r2SCAN meta-GGA predicts that TaReBe in Cmcm has a V/N of 13.9 Å3/atom.
HSE06 hybrid DFT predicts that Cu6TiSi2S9 in Imm2 has a calculated bandgap energy of 1.47 eV.
HSE06 hybrid DFT gives Zr3Sn7O20 in P2/m a V/N of 12.2 Å3/atom.
r²SCAN+rVV10 gives IrSbPS4Br3 in P-1 a V/N of 27.5 Å3/atom.
r2SCAN meta-GGA gives CaSn2Te3 in Cmmm a V/N of 33.1 Å3/atom.
r2SCAN meta-GGA predicts that the (10-10) surface of Nd3BeAlSe3S4 in P63mc has a surface energy of 0.52 J/m^2.
r2SCAN meta-GGA gives the point defect V(O)⁰ in BiAl(BO3)2 in R-3c a change in total supercell magnetisation on introducing a vacancy of 0.00 μB.
r2SCAN meta-GGA gives Pd12AuSb3 in P4/mmm a calculated bandgap energy of 0.00 eV.
r2SCAN meta-GGA predicts that NaO2 (001) in Pnnm has a surface energy of 0.32 J/m^2.
r²SCAN+rVV10 predicts that K2Y4Sn2S11 in P4/ncc has a mass density of 3.28 g/cc, a decomposition energy (negative if stable) of 21 meV per atom and a cohesive energy per atom of 4.87 eV atom⁻¹.
r²SCAN+U gives Rh2Th2O7 in Fd-3m a magnetic moment per atom of 0.00 Bohr magnetons per atom.
r2SCAN meta-GGA predicts that the (110) surface of NbFeBeAl in F-43m (no spin) has a surface energy of 2.61 J/m^2.
r2SCAN meta-GGA gives Ca3CdSe3S in Pm-3m a magnetic moment per atom of 0.00 Bohr magnetons per atom.
r2SCAN meta-GGA predicts that Pd6In2B in Fm-3m has a mass density of 10.71 g/cc, a decomposition energy (negative if stable) of -60 meV per atom, a cohesive energy per atom of 4.48 eV atom⁻¹ and a density of states at the Fermi level of 0.38 per eV per atom.
the study of doping limits (r²SCAN, against HSE06's band edges) gives CdZnP4 in P41 an EF − EV at the p-type doping limit of -0.30 eV, an n-type doping limit below the CBM of 0.02 eV and a larger of the n-type and p-type doping limits of 0.02 eV.
r2SCAN meta-GGA predicts that Hf2RuGe2 in Cmmm has a magnetic moment per atom of 0.00 Bohr magnetons per atom.